ZrC (Fm-3m), Mn migration by the vacancy mechanism, on C's site, paired with a vacancy of C
functional: PBEsol on r2SCAN geometries
remark: not checked against measurements; a lower path may be missing; activation energies built on it missed their lab check
migration barrier (in all three dimensions): 2.04 eV
top of the highest hop in which the guest moves (above the lowest guest-vacancy pair): 2.04 eV